formula; system; theory; remark; smallest-magnitude principal value of the ⁸⁷Sr hyperfine tensor [MHz]; ⁸⁷Sr A-tensor principal component (second largest in magnitude) [MHz]; largest-magnitude principal value of the ⁸⁷Sr hyperfine tensor [MHz]
monoclinic ZrO2; Nb–Sr defect pair (Nb_Zr–Sr_Zr), charge 0, spin 1/2, about C1 symmetry, nucleus: Sr with 7 O at 2.34 to 2.47 Å, part of the defect, 2.38 Å from the atom with the most spin; HSE06; "this charge is never the stable one; the isotropic part lacks core polarization"; -11.0; -11.0; -26.1